Calculated properties

KSc<sub>5</sub>S<sub>8</sub> in C2/m, #12 by r2SCAN → mean electron effective mass 1.40 electron masses
2H-lead iodide by r2SCAN+rVV10 → mean electron effective mass 0.37 electron masses
PrV<sub>2</sub>O<sub>6</sub>(IO<sub>3</sub>) in Pbcm, #57 by r2SCAN → mean electron effective mass 5.10 electron masses
Li5USe5 in #12 by r2SCAN → mean electron effective mass 4.50 electron masses
CaMg2Ga2N4 in Cm by r2SCAN → mean electron effective mass 0.23 electron masses
K<sub>2</sub>InUBr<sub>6</sub> in C2/m, #12 by r2SCAN+U → mean electron effective mass 1.10 electron masses
RbLiTeO<sub>3</sub>·2H<sub>2</sub>O in P1, #1 by r2SCAN → mean electron effective mass 1.00 electron masses
K<sub>4</sub>Ba<sub>2</sub>GeP<sub>4</sub> in Cc, #9 by r2SCAN+rVV10 → mean electron effective mass 0.32 electron masses